Formula	Symmetry	Case	Theory	Remark	Result	expt.
rock-salt CaO	Fm-3m	-0.8% uniaxial strain along [111]	LDA	-	hole effective mass (harmonic mean over directions) 0.814 mₑ	-
wurtzite AlN	-	pressure: 6 GPa	PBE	-	hole effective mass (harmonic mean over directions) 0.668 mₑ	-
MgZn₂O₃	I4/mmm, no. 139	ε_[001] = -1.5%, uniaxial	MS2	doubtful	hole effective mass (harmonic mean over directions) 1.078 mₑ	-
hexagonal Na₃Sb	P6₃/mmc, no. 194	-	PBE+D3(BJ)	-	hole effective mass (harmonic mean over directions) 0.202 mₑ	-
Na4H3Cl	Pm-3m	-	PBE	-	hole effective mass (harmonic mean over directions) 1.407 mₑ; G_Hill 16.44 GPa; VRH-averaged elastic modulus E 39.78 GPa; highest phonon frequency at q = 0 for the cell used in the calculation 655.6 1/cm; ΔH_mix relative to NaCl (Fm3̄m) and NaH (Fm3̄m) 69.13 meV atom⁻¹; Poisson's ratio (Voigt–Reuss–Hill average) 0.210	-
sphalerite-type CdTe	-	pressure: 1 GPa	PBE	-	hole effective mass (harmonic mean over directions) 0.148 mₑ	CdTe (zincblende, F-43m) at ambient pressure: hole mass 0.66 m_e
3C-SiC	F4̄3m, no. 216	+2.4% axial strain along [110] at fixed cross-section	GFN1-xTB (tight binding)	-	hole effective mass (harmonic mean over directions) 0.730 mₑ; energy relative to the unstrained structure 8.071 meV atom⁻¹; σ_uniaxial (tensile > 0) 9.379 GPa	unstrained SiC (3C, F-43m): hole mass 0.45 m_e
InBPSb	R3m, no. 160	(0001) plane strained biaxially by +3%, remaining dimensions unchanged	LDA+SOC	doubtful: the gap is so narrow that the bands may be inverted	hole effective mass (harmonic mean over directions) 0.085 mₑ	-
Pb₂SSe	P3m1, no. 156	-	revPBE	-	hole effective mass (harmonic mean over directions) 0.422 mₑ; G_Hill 18.77 GPa; VRH-averaged elastic modulus E 46.23 GPa; elastic constant C11 57.62 GPa; elastic constant C12 24.16 GPa	-
Li₂PdO₂	Immm, no. 71	ε_[010] = -1.5%, uniaxial	PBE	doubtful	hole effective mass (harmonic mean over directions) 2.427 mₑ	-
AlBN₂	P4̄m2, no. 115	-	PBEsol	doubtful	hole effective mass (harmonic mean over directions) 0.878 mₑ	-
zinc-blende ZnTe	-	biaxial ε∥ = +1%, (001) plane	LAK	-	hole effective mass (harmonic mean over directions) 0.232 mₑ; energy relative to the unstrained structure 1.750 meV atom⁻¹; direction-averaged in-plane stress σip (positive for tension) 0.623 GPa	unstrained ZnTe (F-43m): hole mass 0.6 m_e (300 K)